We ran r2SCAN meta-GGA on B2 CsAu (at 4 GPa) and found that its calculated direct band gap is 1.307 eV.